HSE06@PBE predicts that the (11-20) surface of Ca3SSe2 (space group P-6m2) (8.2 Å film) has a calculated smallest direct gap of 3.273 eV.